First-principles data

Formula; Space group; Case; Functional; Remark; Result
monoclinic SrHfAs₆; No. 8; -; DFT (PBE); -; density of electronic states g(E) within roughly 0.2 eV on either side of the Fermi level 0.393 states/eV per atom
orthorhombic GeVCSn; No. 25; in the unit cell of GeSiCSn; DFT (PBE); -; "density of electronic states g(E) within roughly 0.2 eV on either side of the Fermi level 0.608 states/eV per atom; average band velocity magnitude at EF 3.862 10⁵ m/s"
monoclinic CoAgCu₂; No. 12; (001) plane strained biaxially by +3%; DFT-LDA; -; "density of electronic states g(E) within roughly 0.2 eV on either side of the Fermi level 1.052 states/eV per atom; average band velocity magnitude at EF 2.527 10⁵ m/s; DOS spin polarization near EF -68.81 %; largest atomic spin magnetic moment 1.541 Bohr magnetons"
L10 PdNi; No. 123; -; DFT (r2SCAN); -; "density of electronic states g(E) within roughly 0.2 eV on either side of the Fermi level 1.287 states/eV per atom; average band velocity magnitude at EF 3.233 10⁵ m/s; DOS spin polarization near EF -79.29 %; shear modulus (VRH average) 77.25 GPa; Young's modulus (Voigt–Reuss–Hill average) 205.1 GPa; elastic modulus C11 296.8 GPa"
InAlTe3; Cm; -; r2SCAN+D4; -; density of electronic states g(E) within roughly 0.2 eV on either side of the Fermi level 0.215 states/eV per atom
orthorhombic W₃Mo₂; No. 69; +2% (001) biaxial strain, out-of-plane dimension fixed; DFT (PBE); -; "density of electronic states g(E) within roughly 0.2 eV on either side of the Fermi level 0.523 states/eV per atom; E_strain 25.19 meV atom⁻¹; direction-averaged in-plane stress σip (positive for tension) 11.98 GPa"
Sc3RuC4; Immm; -; optB86b-vdW; -; density of electronic states g(E) within roughly 0.2 eV on either side of the Fermi level 0.352 states/eV per atom
cubic Mg₃CuO₄; No. 221; -; LDA (VWN); -; density of electronic states g(E) within roughly 0.2 eV on either side of the Fermi level 0.170 states/eV per atom
rhombohedral Zr₂V₃Fe; No. 166; -; DFT (PBE); -; density of electronic states g(E) within roughly 0.2 eV on either side of the Fermi level 0.955 states/eV per atom
monoclinic Ni₃Sn₂Sb₂; No. 8; (001) plane strained biaxially by -2.4%; DFT (PBE); -; density of electronic states g(E) within roughly 0.2 eV on either side of the Fermi level 0.400 states/eV per atom
orthorhombic AuAg₃In₃Ga; No. 38; (010) plane strained biaxially by -2%; DFT (PBE); -; "density of electronic states g(E) within roughly 0.2 eV on either side of the Fermi level 0.337 states/eV per atom; E_strain 3.558 meV atom⁻¹; direction-averaged in-plane stress σip (positive for tension) -1.058 GPa"
tetragonal Ag₂MnGeSe₄; No. 121; -; DFT (PBE); "not the ground state; doubtful"; density of electronic states g(E) within roughly 0.2 eV on either side of the Fermi level 0.019 states/eV per atom